Calculated properties

formula  space group  functional  ⟨ωp⟩ [eV]
Ti₃B₄  Immm, #71  r2SCAN, from the Fermi surface  4.04